First-principles data

## a shorted capacitor of polar (Pca21) Hf0.5Zr0.5O2 (001) between Ti-ended TiN(111) electrodes, 8 cation planes thick, ordered alloy, rock-salt TiN strained to fit the film, abrupt single-domain model, polarization counted from cubic fluorite, with 1/6 O added for each outermost cation at its top interface, at the bottom electrode
TASK on r2SCAN+rVV10 geometries results
remark: the same calculation in r2SCAN+rVV10 missed its lab check; sensitive to spin; includes any change in the interface's bonding
change in electron barrier height on polarisation reversal (pointing away from the electrode minus towards it): 0.66 eV